Computed values

Q: What does DFT-r2SCAN give for chalcopyrite CuAlSe₂ (I4̄2d)?
A: The theoretical density is 4.77 g/cm³, the energy relative to competing phases is -37 meV per atom and the cohesive energy Ec is 3.89 eV/atom.
Measurements on it find a density of 4.7 g/cm³ (chalcopyrite).